Computed values

Ga3RuDy in Pm-3m, cubic
functional: r2SCAN, for the best-conducting or the mean polarisation
remark: above a zero of ε1 at 0.93 eV that is too damped to count
energy of the lowest plasmon for the best-conducting or the mean polarisation: 16.10 eV

CoCa4O6 in R-3c, rhombohedral
functional: r2SCAN+U
net magnetic moment: 0.00 μB per atom

Hg2MgSe2S in Cmc21, orthorhombic
functional: HSE06
calculated least direct gap: 1.25 eV
calculated band gap with spin-orbit coupling: 1.17 eV
density: 6.29 g/cm³
energy above competing phases: 56 meV/atom

ScNi2Ge in P63/mmc, (10-13) surface, no spin
functional: r²SCAN
surface energy: 1.69 J/m²